Computed values

According to r2SCAN+D3(BJ)-ATM, ordered Al0.5Ga0.5SiO3 (P31m) has an enthalpy of formation of -2.66 eV per atom. According to LDA, AlInSi2O7 (C2) has an enthalpy of formation of -2.86 eV per atom. According to PBEsol, In3Te2W (I4/mmm) has an enthalpy of formation of 0.48 eV per atom. At the PBEsol level, double perovskite Ba2BiLuO6 shows an enthalpy of formation of -2.51 eV per atom. At the PET-MAD-S 1.6 (machine-learned potential) level, Al2ZnZr3 (P4/mmm) shows an enthalpy of formation of -0.45 eV per atom. At the SCAN level, I4Li2Sn (C2/m) shows an enthalpy of formation of -1.11 eV per atom. According to RPA@r2SCAN, AlLaSn (P-6m2) (remark: doubtful: it includes the strain energy of another functional's geometry) has an enthalpy of formation of -0.68 eV per atom. At the r2SCAN level, Ag2Ca2F2SeTe (P4mm) shows an enthalpy of formation of -2.13 eV per atom. At the r2SCAN+rVV10 level, Ba2Ir2Zn (R-3m) shows an enthalpy of formation of -0.23 eV per atom. According to SCAN, ordered YSb0.2As0.8 (Immm) (remark: doubtful: it includes the strain energy of another functional's geometry) has an enthalpy of formation of -1.66 eV per atom. According to rev-vdW-DF2, Ag2In3 (P-3m1) has an enthalpy of formation of 0.03 eV per atom. At the LDA level, AgAl2GaIr2Ti3 (Amm2) (remark: doubtful: it includes the strain energy of another functional's geometry) shows an enthalpy of formation of -0.64 eV per atom. According to LDA, AlAuN2Zr4 (P-6m2) (remark: doubtful: it includes the strain energy of another functional's geometry) has an enthalpy of formation of -1.32 eV per atom. According to SevenNet-0 (machine-learned potential), Cd2MgSe2Te (Immm) has an enthalpy of formation of -0.63 eV per atom. At the r2SCAN+D3(BJ) level, ordered Cs0.5Na0.5AgTe (P-3m1) shows an enthalpy of formation of -0.71 eV per atom. According to HSE06, Au3Cu2Ag (C2/m) has an enthalpy of formation of -0.05 eV per atom. At the HSE06 level, La2NSc2Sn2 (I4/mmm) shows an enthalpy of formation of -1.24 eV per atom. At the PBEsol level, InYZr (P63/mmc) shows an enthalpy of formation of -0.28 eV per atom. According to PET-MAD-S 1.6 (machine-learned potential), Al4BP5 (I-4m2) has an enthalpy of formation of -0.52 eV per atom. At the r2SCAN+SOC level, Ge2MoSi2Ta (C2/m) shows an enthalpy of formation of -0.23 eV per atom. According to r2SCAN+rVV10, Bi2N (I41/amd) (remark: doubtful: it includes the strain energy of another functional's geometry) has an enthalpy of formation of 0.60 eV per atom. At the r2SCAN level, MgHg3O4 (I4/mmm) shows an enthalpy of formation of -0.87 eV per atom. According to SOGGA, Ag4BaPd2 (I4/mmm) has an enthalpy of formation of -0.15 eV per atom. At the PBEsol level, AgBaGeMg2 (I4mm) shows an enthalpy of formation of -0.39 eV per atom. At the MS0 level, CdHfScZn (P4mm) shows an enthalpy of formation of -0.26 eV per atom. At the LDA level, HfZrNi4Cu6 (Immm) (remark: doubtful: it includes the strain energy of another functional's geometry) shows an enthalpy of formation of -0.19 eV per atom. At the LDA level, CaO3Pd (Cmcm) (remark: doubtful: it includes the strain energy of another functional's geometry) shows an enthalpy of formation of -1.86 eV per atom. According to LDA, PbTe4Zn3 (R3m) has an enthalpy of formation of -0.31 eV per atom. At the LAK level, Mg2SiGeSe6 (R3) (remark: doubtful: it includes the strain energy of another functional's geometry) shows an enthalpy of formation of -0.53 eV per atom. According to SevenNet-0 (machine-learned potential), As2CrTi (P-3m1) has an enthalpy of formation of -0.60 eV per atom. According to r2SCAN, HfN4NbZr2 (I4/mmm) has an enthalpy of formation of -1.72 eV per atom. According to LAK, PtTi4Zn (P4/mmm) has an enthalpy of formation of -0.47 eV per atom.